Calculated properties

rock-salt MgSe, -3% biaxial strain parallel to (001), zero out-of-plane strain; QSGW; calculated lowest direct band-gap energy E_dir 4.954 eV; vs measured: unstrained MgSe (zinc blende, F-43m): band gap 4.05 eV (300 K)
Al4C2SSe [I-4]; DFT (PBEsol); calculated lowest direct band-gap energy E_dir 1.347 eV
Ag2ZnSnTe4 [I-4], biaxially strained by +2.25% in the (001) plane; hybrid DFT (HSE06); calculated lowest direct band-gap energy E_dir 0.846 eV; strain energy 3.730 meV per atom; mean biaxial stress (tension positive) 0.931 GPa
RbK5P2 [P3m1]; RS-DDH; calculated lowest direct band-gap energy E_dir 1.099 eV